Formula & Space group & Theory & Remark & Energy of mixing ΔE_mix (reference states: YHOSe and YHSSe, both in space group P21/m) [meV/atom] \\
\hline
Y2H2SOSe2 & Pm & DFT (r2SCAN) & doubtful: the cell and its end members may not have kept one structure & 96.13 \\